{"formula": "rock-salt magnesium oxide", "case": "sodium-vacancy pair (NaMg–VO)", "xc": "DFT-HSE06", "remark": "shallow levels aren't counted", "maximum stable defect charge q [e]": 1, "most negative thermodynamically stable charge state [e]": -1}
{"formula": "theta-Al2O3", "sg": "C2/m", "case": "Hf on Al's site next to a vacancy of Al", "xc": "DFT-HSE06", "remark": "shallow levels aren't counted", "maximum stable defect charge q [e]": 1, "most negative thermodynamically stable charge state [e]": -2}
{"formula": "o-hafnium oxide", "sg": "Pca2₁, No. 29", "case": "aluminum-vacancy pair (AlHf–VO)", "xc": "DFT-HSE06", "remark": "shallow levels aren't counted", "maximum stable defect charge q [e]": 2, "most negative thermodynamically stable charge state [e]": -3}
{"formula": "4H-silicon carbide", "case": "antisite silicon on the carbon sublattice paired with a vanadium atom occupying a silicon lattice site", "xc": "DFT-HSE06", "remark": "shallow levels aren't counted", "maximum stable defect charge q [e]": 3, "most negative thermodynamically stable charge state [e]": -1}
{"formula": "diamond cubic silicon", "sg": "Fd3̄m, No. 227", "case": "aluminum-gallium pair (AlSi–GaSi)", "xc": "DFT-HSE06", "remark": "shallow levels aren't counted", "maximum stable defect charge q [e]": 0, "most negative thermodynamically stable charge state [e]": -2}
{"formula": "monoclinic ZrO2", "sg": "P21/c", "case": "C on O's site next to N on O's site", "xc": "DFT-HSE06", "remark": "C_O–N_O(+7) may not be converged; a level of C_O–N_O may be missing; shallow levels aren't counted", "maximum stable defect charge q [e]": 7}
{"formula": "α-germanium", "case": "bismuth-bismuth pair (BiGe–BiGe)", "xc": "DFT-HSE06", "remark": "shallow levels aren't counted", "maximum stable defect charge q [e]": 2, "most negative thermodynamically stable charge state [e]": 0}
{"formula": "wurtzite aluminum nitride", "case": "germanium-germanium pair (GeAl–GeAl)", "xc": "DFT-HSE06", "remark": "shallow levels aren't counted", "maximum stable defect charge q [e]": 2}
{"formula": "α-gallium nitride", "case": "calcium-silicon pair (CaGa–SiGa)", "xc": "DFT-HSE06", "remark": "shallow levels aren't counted", "maximum stable defect charge q [e]": 1, "most negative thermodynamically stable charge state [e]": 0}
{"formula": "ZB indium phosphide", "case": "arsenic atom occupying an indium lattice site (AsIn)", "xc": "DFT-HSE06", "remark": "shallow levels aren't counted", "maximum stable defect charge q [e]": 2, "most negative thermodynamically stable charge state [e]": 0}
{"formula": "zinc-blende gallium arsenide", "case": "copper-sulfur pair (CuGa–SAs)", "xc": "DFT-HSE06", "remark": "shallow levels aren't counted", "maximum stable defect charge q [e]": 0, "most negative thermodynamically stable charge state [e]": -1}
{"formula": "ordered Hf₀.₅Zr₀.₅O₂", "sg": "Pc, No. 7", "case": "lanthanum-silicon pair (LaHf–SiHf), ordered alloy", "xc": "DFT-HSE06", "remark": "the host may rearrange around La_Hf–Si_Hf(+2); shallow levels aren't counted", "maximum stable defect charge q [e]": 2}
{"formula": "cubic indium oxide", "case": "tungsten-zirconium pair (WIn–ZrIn)", "xc": "DFT-HSE06", "remark": "shallow levels aren't counted", "maximum stable defect charge q [e]": 4, "most negative thermodynamically stable charge state [e]": 3}
{"formula": "HfSiO4", "sg": "I41/amd", "case": "B on Si's site next to interstitial H", "xc": "DFT-HSE06", "remark": "shallow levels aren't counted", "maximum stable defect charge q [e]": 1, "most negative thermodynamically stable charge state [e]": -2}
{"formula": "zinc-blende SiGe", "sg": "F-43m", "case": "P on Ge's site next to a vacancy of Ge, an ordered alloy", "xc": "DFT-HSE06", "remark": "P_Ge–v_Ge(+1) can rearrange into a lower defect; P_Ge–v_Ge can rearrange into a lower defect; shallow levels aren't counted", "maximum stable defect charge q [e]": 1}
{"formula": "β-silicon nitride", "sg": "P6₃/m, No. 176", "case": "aluminum-magnesium pair (AlSi–MgSi)", "xc": "DFT-HSE06", "remark": "the host may rearrange around Al_Si–Mg_Si(+1); shallow levels aren't counted", "maximum stable defect charge q [e]": 1}